When cubic NaAg2 (space group Fd-3m, cubic) is calculated with PBEsol, the N(E) within ~0.2 eV of EF is 0.277 states/eV per atom, the Voigt–Reuss–Hill shear modulus is 28.12 GPa, the isotropic Young's modulus in the Voigt–Reuss–Hill (VRH) scheme is 72.65 GPa, the C11 is 85.84 GPa, the C12 is 44.36 GPa and the C44 is 34.47 GPa.
When SnCdO2 (space group P4mm) is calculated with PBE+D3(BJ), the reciprocal of the direction-averaged inverse hole effective mass is 0.734 m₀.